crystal  system  functional  remark  ΔE_B C 1s (ref. C bonded to 2 H, N and C in gaseous BDEAS) [eV]
α-cristobalite SiO2(101) with 4.9 single silanols per nm²  C atom (in C4H11NSi; bonded to 2 H, N and C; one of 2 alike) of the adsorbed product of the step O-SiH2(NEt2)* + H → O-SiH(NEt2)* + H2 (earlier: SiH2(NEt2)2 binds at O-H and loses NEt2 as HNEt2), coverage 0.61 per nm²  PBEsol ΔSCF on r2SCAN+rVV10 geometries  not checked against measurements; the product may have lower forms  0.00